Q: What does r2SCAN, averaged at 300 K give for CdSbAsO₆ (P312, No. 149)?
A: The mean hole mass is 4.47 mₑ.

Task: estimate the r2SCAN+rVV10, averaged at 300 K result for FeIn2GaSe4 (P1).
Answer: mean hole mass 0.75 mₑ

Task: estimate the r2SCAN, averaged at 300 K result for Sr₃SiO₅ (P4/ncc, No. 130).
Answer: mean hole mass 2.21 mₑ

Q: What does r2SCAN+D4, averaged at 300 K give for CdSbS₂Br (C2/m, No. 12)?
A: The mean hole mass is 1.37 mₑ.

Task: estimate the a calculation of effective masses (r2SCAN on HSE06's structure, without spin-orbit coupling) result for ordered AgGaSe₁.₅S₀.₅ (C2, No. 5).
Answer: mean hole mass 0.66 mₑ, density-of-states mass of the electrons 0.12 mₑ, electron mass in the lightest direction 0.12 mₑ, electron mass in the heaviest direction 0.14 mₑ, electrons' distance to the next band at their edge 1.91 eV and density-of-states mass of the holes 0.82 mₑ

Q: What does r2SCAN, averaged at 300 K give for CuPt₂S₄ (P2/m, No. 10)?
A: The mean hole mass is 0.773 mₑ.

Q: What does r2SCAN, averaged at 300 K give for TlPb₂Ta₃O₁₀ (Pmm2, No. 25)?
A: The mean hole mass is 0.77 mₑ.

Q: What does a calculation of effective masses (r2SCAN on HSE06+D3's structure, without spin-orbit coupling) give for CaCdSbBr (P3̄m1, No. 164)?
A: The mean hole mass is 0.63 mₑ, the density-of-states mass of the electrons is 1.72 mₑ, the electron mass in the lightest direction is 0.27 mₑ, the electron mass in the heaviest direction is 4.36 mₑ, the electrons' distance to the next band at their edge is 0.78 eV and the density-of-states mass of the holes is 1.66 mₑ.

Q: What does r2SCAN+D4, averaged at 300 K give for chalcopyrite ZnSiAs2 (I-42d)?
A: The mean hole mass is 0.35 mₑ.

Task: estimate the r2SCAN+rVV10, averaged at 300 K result for CsMnSb (P4/nmm, No. 129).
Answer: mean hole mass 0.85 mₑ

Task: estimate the r2SCAN+rVV10, averaged at 300 K result for K2PdBr6 (R-3).
Answer: mean hole mass 1.677 mₑ

Task: estimate the r2SCAN, averaged at 300 K result for La₂MgGeO₆ (Fm3̄m, No. 225).
Answer: mean hole mass 1.72 mₑ

Task: estimate the r2SCAN, averaged at 300 K result for CaFeAgAs₂ (P2₁/c, No. 14).
Answer: mean hole mass 0.47 mₑ

Task: estimate the r2SCAN+D4, averaged at 300 K result for ScSeBr (Pmmn, No. 59).
Answer: mean hole mass 0.60 mₑ

Task: estimate the r2SCAN, averaged at 300 K result for Ba₉HfSn₈O₂₇ (R3̄, No. 148).
Answer: mean hole mass 2.08 mₑ

Task: estimate the r2SCAN+rVV10, averaged at 300 K result for KSnSb (R3m, No. 160).
Answer: mean hole mass 0.35 mₑ

Q: What does a calculation of effective masses (r2SCAN on HSE06+D3's structure, without spin-orbit coupling) give for CuSH (P3̄m1, No. 164)?
A: The mean hole mass is 0.73 mₑ, the density-of-states mass of the electrons is 0.45 mₑ, the electron mass in the lightest direction is 0.28 mₑ, the electron mass in the heaviest direction is 1.42 mₑ, the electrons' distance to the next band at their edge is 1.34 eV and the density-of-states mass of the holes is 1.62 mₑ.

Q: What does r2SCAN, averaged at 300 K give for pyrostilpnite (Ag₃SbS₃)?
A: The mean hole mass is 1.39 mₑ.

Task: estimate the r2SCAN+rVV10, averaged at 300 K result for PbBi₂S₄ (Imma, No. 74).
Answer: mean hole mass 0.11 mₑ

Task: estimate the r2SCAN, averaged at 300 K result for Na3La3Sn2S8 (R3m).
Answer: mean hole mass 0.28 mₑ

Q: What does r2SCAN, averaged at 300 K give for Ac₃GaO₆ (P2₁/c, No. 14)?
A: The mean hole mass is 2.94 mₑ.

Task: estimate the r2SCAN, averaged at 300 K result for Hg2GeSe4 (I-4).
Answer: mean hole mass 0.73 mₑ

Q: What does a calculation of effective masses (r2SCAN on HSE06+D3's structure, without spin-orbit coupling) give for ordered SnSe₀.₅S₀.₅ (Pmc2₁, No. 26)?
A: The mean hole mass is 0.37 mₑ, the density-of-states mass of the electrons is 0.51 mₑ, the electron mass in the lightest direction is 0.14 mₑ, the electron mass in the heaviest direction is 0.58 mₑ, the electrons' distance to the next band at their edge is 0.93 eV and the density-of-states mass of the holes is 0.67 mₑ.

Task: estimate the r2SCAN, averaged at 300 K result for SrZnSi2O6 (C2/c).
Answer: mean hole mass 5.07 mₑ